Calculated properties

MoO (P4_1, #76) was studied in r2SCAN, where its computed band gap equals 0.38 eV.

Within HSE06, GeIn2S (I-42d, #122) is found to have a computed band gap of 0.68 eV.